formula, symmetry, case, functional, remark, result, measured
indium tin antimonide (InSnSb), #186, -, PBEsol, doubtful, density of states within about 0.2 eV of the Fermi energy 0.423 states/eV per atom, -
intermetallic Ta4Cr3, #191, -, HISS+SOC, -, density of states within about 0.2 eV of the Fermi energy 0.556 states/eV per atom; shear modulus (VRH average) 71.60 GPa; modulus of elasticity (Hill average) 195.5 GPa; stiffness matrix element C11 380.5 GPa; stiffness matrix element C12 246.2 GPa; stiffness matrix element C13 128.4 GPa, -
lutetium aluminum oxide (Lu6Al2O), #225, -, r²SCAN, -, density of states within about 0.2 eV of the Fermi energy 0.794 states/eV per atom, -
intermetallic ZrVRu2, #123, in the unit cell of ZrTaRu2, SCAN+rVV10, -, density of states within about 0.2 eV of the Fermi energy 0.733 states/eV per atom; ⟨vF⟩ 2.698 10⁵ m/s; DOS spin polarization near EF 42.86 %; highest spin magnetic moment among all atomic sites 0.420 μB, -
GeSbAs2, #8, -, PBEsol, -, density of states within about 0.2 eV of the Fermi energy 0.385 states/eV per atom; ⟨vF⟩ 8.473 10⁵ m/s; Drude plasma energy ħω_p averaged over directions 6.673 eV; ρ0λ averaged over transport directions 12.02 10⁻¹⁶ Ω m², -
intermetallic LuPd, #63, in the unit cell of YPd, r²SCAN, -, density of states within about 0.2 eV of the Fermi energy 0.605 states/eV per atom; ⟨vF⟩ 5.534 10⁵ m/s, -
molybdenum phosphide (MoP), #187, uniaxial strain ∥ [1-100]: +0.8%, OFR2, -, density of states within about 0.2 eV of the Fermi energy 0.404 states/eV per atom; ⟨vF⟩ 5.984 10⁵ m/s; E_strain 0.742 meV/atom; stress along the uniaxial loading direction (positive for tension) 2.254 GPa, -
AgCu2SbSe4, I-42m, -, LDA, -, density of states within about 0.2 eV of the Fermi energy 0.177 states/eV per atom, -
manganese zinc carbide (Mn3ZnC), #221, ε_biax = -1.2% in the (110) plane, MS-B86bl, -, density of states within about 0.2 eV of the Fermi energy 0.494 states/eV per atom; DOS spin polarization near EF -1.42 %; highest spin magnetic moment among all atomic sites 3.223 μB; E_strain 3.639 meV/atom; avg. in-plane stress (+ = tension) -3.192 GPa, "unstrained Mn3ZnC (cubic, Pm-3m): ordered moment = 1.6 μB (for Mn, ferromagnetic cubic phase, between 233 K and 380 K)"
TiNbC2, R3m, on the lattice of TiCrC2, LDA, -, density of states within about 0.2 eV of the Fermi energy 0.357 states/eV per atom; ⟨vF⟩ 3.909 10⁵ m/s, -
intermetallic PdCuGa2, #225, -, r²SCAN, -, density of states within about 0.2 eV of the Fermi energy 0.201 states/eV per atom; ⟨vF⟩ 12.39 10⁵ m/s; Drude plasma energy ħω_p averaged over directions 7.656 eV; ρ0λ averaged over transport directions 10.64 10⁻¹⁶ Ω m², -
Zr3N2, R-3m, at 1.5 GPa, r2SCAN+SOC, "doubtful: the average over energy may be far from the value at the Fermi level itself, and can even change the other way", density of states within about 0.2 eV of the Fermi energy 0.425 states/eV per atom, -
Ge4C, #160, -, PBEsol, -, density of states within about 0.2 eV of the Fermi energy 0.157 states/eV per atom, -
V3S2Se4, #164, -, optB88-vdW, -, density of states within about 0.2 eV of the Fermi energy 0.481 states/eV per atom; DOS spin polarization near EF 18.43 %; highest spin magnetic moment among all atomic sites 0.958 μB, -
intermetallic ReIn, #191, -, LDA (VWN), -, density of states within about 0.2 eV of the Fermi energy 0.405 states/eV per atom, -
cadmium molybdenum nitride (CdMoN2), #194, -, WC, -, density of states within about 0.2 eV of the Fermi energy 0.119 states/eV per atom, -